[PBEsol] AlMg2Y3 (P4/mmm): lowest q = 0 optical phonon frequency ν_opt (minus sign if imaginary) = 82.35 cm^-1, ρ_ph(300 K) in the ab plane = 82.10 μΩ·cm, c-axis resistivity due to electron-phonon scattering at 300 K = 83.69 μΩ·cm, λ = 0.547, electron mean free path at 300 K = 2.861 nm
[HSE06] SnInZn (P4/nmm), using the ZnInGa cell parameters: lowest q = 0 optical phonon frequency ν_opt (minus sign if imaginary) = -50.44 cm^-1
[PBEsol] CdCN2 (R-3m), +0.75% uniaxial strain along [11-20]: lowest q = 0 optical phonon frequency ν_opt (minus sign if imaginary) = 186.0 cm^-1, average high-frequency dielectric constant = 4.614, n_avg (long-wavelength limit, mean over directions) = 2.148
[rVV10] PbBaI (R-3m), uniaxial strain ∥ [11-20]: +3%: lowest q = 0 optical phonon frequency ν_opt (minus sign if imaginary) = 38.06 cm^-1
[MACE-MPA-0 (machine-learned potential)] Sr2Sb2O5 (C2/m): lowest q = 0 optical phonon frequency ν_opt (minus sign if imaginary) = 67.77 cm^-1
[PBEsol] MnAu2Ga (Fm-3m), on the lattice of MnCu2Ga: lowest q = 0 optical phonon frequency ν_opt (minus sign if imaginary) = 155.4 cm^-1
[rVV10] ZrWS2Se2 (P3m1), -0.8% (0001) biaxial strain: lowest q = 0 optical phonon frequency ν_opt (minus sign if imaginary) = 19.66 cm^-1
[PET-OMat-S (machine-learned potential)] RuPd2NiGe2 (P-4m2), +1% uniaxial strain along [001]: lowest q = 0 optical phonon frequency ν_opt (minus sign if imaginary) = 70.46 cm^-1
[r2SCAN] LaIrSb2 (P4/nmm): lowest q = 0 optical phonon frequency ν_opt (minus sign if imaginary) = 57.95 cm^-1
[HISS] Ti2Se (P6_3/mmc), using the Ti2S cell parameters: lowest q = 0 optical phonon frequency ν_opt (minus sign if imaginary) = 120.1 cm^-1
[PBEsol] W3Ta2Mo (P4/mmm): lowest q = 0 optical phonon frequency ν_opt (minus sign if imaginary) = 83.75 cm^-1, ρ_ph(300 K) in the ab plane = 3.887 μΩ·cm, c-axis resistivity due to electron-phonon scattering at 300 K = 4.716 μΩ·cm, λ = 0.191, electron mean free path at 300 K = 23.65 nm
[LDA] SnCdCu2SSe3 (Cm), uniaxial strain ∥ [010]: +3%: lowest q = 0 optical phonon frequency ν_opt (minus sign if imaginary) = 50.55 cm^-1